Simulation summary

I-phase copper(I) tetrathiomolybdate / r²SCAN+rVV10 / net magnetic moment μ: 0.0 μ_B/atom
Ga3Th (space group P6_3/mmc, #194) / DFT (r2SCAN) / mean atomic volume: 21 A^3/atom
TlCu2VO5 (space group P4mm) / r²SCAN+U+rVV10 / net magnetic moment μ: 0.0 μ_B/atom
Dy3Se6Y (space group R3, #146), calcium-for-dysprosium substitution / the study of a defect (r²SCAN, against HSE06's band edges, with one trapped carrier's self-interaction removed) / E_form (mid-gap Fermi level, growth conditions favoring the defect): -0.07 eV
AlCuLi2S5Si (space group P1, #1) / hybrid DFT (HSE06) / net magnetic moment μ: 0.0 μ_B/atom
beryllium aluminum oxide (BeAl2O4) (space group Fd-3m, #227) / DD-RSH-CAM / calculated energy band gap: 10.7 eV [measured: BeAl2O4 (Pnma): band gap 9.0 eV (approximate value)]
NiSiTe (space group P213) / r²SCAN+rVV10 / mean atomic volume: 17 A^3/atom
Ba4Ge3Sr (space group I4/mcm, #140) / DFT (PBEsol) / bulk modulus K: 27 GPa